Simulation summary

dissociation of adsorbed CH3NH2 into adsorbed CH2NH2 and H on Ru(10-15) by harmonic transition-state theory on rev-vdW-DF2 (remark: this method missed its lab check on barriers) -> log10 of the forward rate constant in s⁻¹ (200 °C) 8.4, log10 of the forward rate constant in s⁻¹ (300 °C) 9.0, log10 of the forward rate constant in s⁻¹ (400 °C) 9.4, log10 of the backward rate constant in s⁻¹ (300 °C, per site at unit coverages) 4.7, log10 of the reaction probability per collision from the gas (300 °C) 0.0
gas-phase cleavage of the parent ion SnCl3(OH)⁺ into the fragment ion SnCl2(OH)⁺ and atomic Cl by ωB97M-V//ωB97X-D3(BJ) (remark: not checked against measurements) -> dissociation energy at 0 K 1.01 eV